Computed values

additional Cl adatom on Mo(110) already carrying 8.0 Cl atoms/nm², A = 1.12 nm² by optB88-vdW//rev-vdW-DF2 (remark: the same calculation in rev-vdW-DF2 missed its lab check on clean surfaces; the layer rearranges into a higher form than its reference, and a lower one may exist) => adsorption energy (negative if bound) -3.27 eV, change in adsorption energy from the clean surface (positive if weaker) 1.10 eV
HF on the fully Ge–H terminated Ge(111) surface, not dissociated, surface concentration 0.80E14 cm-2 by RPBE-D3//r²SCAN+rVV10 (remark: not checked against measurements) => adsorption energy (negative if bound) -0.12 eV
atomic H adsorbed on fluorinated wurtzite ZnO(10-10), with 11.9 F per nm², adsorbate surface density 0.75 × 10¹⁸ m⁻² by RPBE-D3//r²SCAN+rVV10 (remark: not checked against measurements; a self-trapped state could be lower; the gap nearly closes, so it's sensitive to the cell and method; the surface is metastable, as it has a lower form; a bond of the surface opens) => adsorption energy (negative if bound) -2.74 eV, adsorption energy (against half a free H2 molecule) -0.46 eV
adsorbed cyclo-CH(CH₃)CH₂CH₂CH₂CH₂ on the (111) surface of rhodium by RPBE//rev-vdW-DF2 (remark: the same calculation in rev-vdW-DF2 missed its lab check) => adsorption energy (negative if bound) 0.36 eV, formation energy (against CH4(g) and H2(g)) 5.22 eV
CH₃CH(CH₃)NC(CH₃)NC(CH₃)CH₃* on Al/Ni-terminated NiAl(110) by RPBE//rev-vdW-DF2 (remark: the same calculation in rev-vdW-DF2 missed its lab check) => adsorption energy (negative if bound) 0.37 eV, formation energy (against CH4(g), NH3(g) and H2(g)) 9.69 eV
RhI3 adsorbed on Al/Rh-terminated RhAl(110) by optB88-vdW//rev-vdW-DF2 (remark: the same calculation in rev-vdW-DF2 missed its lab check; some starts fell apart, so it may be short-lived) => adsorption energy (negative if bound) -6.05 eV, formation energy (against Rh(s), HI(g) and H2(g)) -5.16 eV
cyclo[CH₂CH₂CH₂CH₂CH₂CH₂CH₂CH₂]* on Si-terminated IrSi(011) (lattice axes b < a < c) by optB88-vdW//rev-vdW-DF2 (remark: the same calculation in rev-vdW-DF2 missed its lab check) => adsorption energy (negative if bound) -0.77 eV, formation energy (against CH4(g) and H2(g)) 4.69 eV
adsorbed H₂S on a bare monoclinic ZrO₂ (001) surface, not dissociated, surface concentration 0.93E14 cm-2 by r²SCAN+rVV10 (remark: not checked against measurements; the surface is metastable, as it has a lower form; at best metastable, as a reacted form is lower in r2SCAN+rVV10) => adsorption energy (negative if bound) -0.99 eV
thiophene adsorbed on Si(100)-(2×1), with one H on each dimer atom, not dissociated, surface concentration 0.85E14 cm-2 by r²SCAN+rVV10 (remark: not checked against measurements) => adsorption energy (negative if bound) -0.29 eV
CH₂ on an amorphous HfO₂ film surface with [OH] = 6.7 nm⁻², not dissociated, surface concentration 0.84E14 cm-2 by rev-vdW-DF2//r²SCAN+rVV10 (remark: not checked against measurements; one small patch, and a learned potential made the glass; at best metastable, as a reacted form is lower in r2SCAN+rVV10; a bond of the surface opens) => adsorption energy (negative if bound) -2.58 eV
AlCl₃ on the (101) surface of α-cristobalite SiO₂ carrying 4.9 Cl atoms per nm², not dissociated, surface concentration 0.61E14 cm-2 by rev-vdW-DF2//r²SCAN+rVV10 (remark: not checked against measurements; counts from the monomer, though the vapour can be largely dimers) => adsorption energy (negative if bound) -0.50 eV
CO(ads) on TiN(111) with NH termination, one NH on every next nitrogen lattice site, not dissociated, surface concentration 1.08E14 cm-2 by vdW-DF2 (remark: not checked against measurements; an idealized termination; a bond of the surface opens) => adsorption energy (negative if bound) -0.11 eV